First-principles data

[r²SCAN+rVV10 with HSE06 band edges] Rb2(OH)Br (P2_1/m), point defect Br_O, defect formation energy minimized over growth conditions: formation energy with Fermi level at valence band top (charge +1) = 0.47 eV, formation energy with Fermi level at valence band top (charge 0) = 3.72 eV, formation energy with Fermi level at valence band top (charge -1) = 7.39 eV
[r²SCAN with HSE06 band edges] thortveitite-type magnesium pyrophosphate, point defect Li_i, defect formation energy minimized over growth conditions (remark: further charges may be stable): formation energy with Fermi level at valence band top (charge +1) = -2.13 eV
[r²SCAN with HSE06 band edges] AuAsOS (P2_1), point defect V_O, Wyckoff 2a (0.08, -0.08, 0.47), at the chemical potential limit that most favors the defect (remark: further charges may be stable): formation energy with Fermi level at valence band top (charge +2) = 0.11 eV, formation energy with Fermi level at valence band top (charge +1) = 0.41 eV, formation energy with Fermi level at valence band top (charge 0) = 1.05 eV
[r²SCAN with HSE06 band edges] iridium(III) sulfide (Pbcn), substitutional vanadium impurity at the iridium site, defect formation energy minimized over growth conditions: formation energy with Fermi level at valence band top (charge +1) = 0.59 eV, formation energy with Fermi level at valence band top (charge 0) = 0.63 eV, formation energy with Fermi level at valence band top (charge -1) = 1.51 eV
[r²SCAN with HSE06 band edges] Ta2Pd3Se8 (Pbam), point defect As_Se, 4g position, fractional coordinates 0.03, 0.84, 0, growth environment where the defect forms most readily: formation energy with Fermi level at valence band top (charge +1) = 1.52 eV, formation energy with Fermi level at valence band top (charge 0) = 1.25 eV, formation energy with Fermi level at valence band top (charge -1) = 1.74 eV
[r²SCAN with HSE06 band edges] Mg2Pt3O8 (C2/m), point defect O_i, at the chemical potentials of the host's decomposition phases (remark: further charges may be stable): formation energy with Fermi level at valence band top (charge 0) = 2.10 eV, formation energy with Fermi level at valence band top (charge -1) = 5.06 eV, formation energy with Fermi level at valence band top (charge -2) = 8.15 eV
[r²SCAN+rVV10 with HSE06 band edges] K2Mg2AsP (P4mm), point defect V_As, defect formation energy minimized over growth conditions: formation energy with Fermi level at valence band top (charge +3) = -0.36 eV, formation energy with Fermi level at valence band top (charge +2) = -0.58 eV, formation energy with Fermi level at valence band top (charge +1) = -0.10 eV, formation energy with Fermi level at valence band top (charge 0) = 1.94 eV, formation energy with Fermi level at valence band top (charge -1) = 4.42 eV, formation energy with Fermi level at valence band top (charge -2) = 7.40 eV
[r²SCAN with HSE06 band edges] wurtzite-stannite Cu2HgSiS4, point defect Cu_Hg, defect formation energy minimized over growth conditions: formation energy with Fermi level at valence band top (charge 0) = 0.91 eV, formation energy with Fermi level at valence band top (charge -1) = 0.98 eV
[r²SCAN+rVV10 with HSE06 band edges] Ba3As14 (P2_1/c), point defect S_As, crystallographic site 4e at (0.39, 0.56, 0.82), synthesis conditions most favoring the defect: formation energy with Fermi level at valence band top (charge +1) = 0.67 eV, formation energy with Fermi level at valence band top (charge 0) = 1.60 eV, formation energy with Fermi level at valence band top (charge -1) = 2.95 eV
[r²SCAN with HSE06 band edges] columbite-type tin dioxide, point defect F_O, defect formation energy minimized over growth conditions: formation energy with Fermi level at valence band top (charge +1) = -2.79 eV, formation energy with Fermi level at valence band top (charge 0) = 0.32 eV
[r²SCAN with HSE06 band edges] tetragonal lead titanate, point defect Bi_Pb, defect formation energy minimized over growth conditions (remark: further charges may be stable): formation energy with Fermi level at valence band top (charge +1) = -1.78 eV, formation energy with Fermi level at valence band top (charge 0) = 1.11 eV
[r²SCAN with HSE06 band edges] Sr7GeN6 (Pbcn), point defect N_i, at the chemical potentials of the host's decomposition phases (remark: further charges may be stable): formation energy with Fermi level at valence band top (charge +3) = -0.40 eV, formation energy with Fermi level at valence band top (charge +2) = -0.09 eV, formation energy with Fermi level at valence band top (charge +1) = -0.26 eV, formation energy with Fermi level at valence band top (charge 0) = 1.11 eV, formation energy with Fermi level at valence band top (charge -1) = 3.37 eV
[r²SCAN with HSE06 band edges] Ga2GeSe (I-42d), point defect H_i, defect formation energy minimized over growth conditions: formation energy with Fermi level at valence band top (charge +1) = 0.88 eV, formation energy with Fermi level at valence band top (charge -1) = 2.72 eV
[r²SCAN with HSE06 band edges] ZnGa2GeN4 (I-42m), point defect Al_Zn, at the chemical potentials of the host's decomposition phases: formation energy with Fermi level at valence band top (charge +1) = -1.69 eV, formation energy with Fermi level at valence band top (charge 0) = 1.27 eV
[r²SCAN+rVV10 with HSE06 band edges] AgCuZnSiTe4 (I-4), Cu vacancy, in the growth that favours it most: formation energy with Fermi level at valence band top (charge 0) = 0.24 eV, formation energy with Fermi level at valence band top (charge -1) = 0.28 eV
[r²SCAN with HSE06 band edges] tetragonal platinum(II) sulfide, point defect F_S, defect formation energy minimized over growth conditions: formation energy with Fermi level at valence band top (charge +1) = 0.47 eV, formation energy with Fermi level at valence band top (charge 0) = 1.92 eV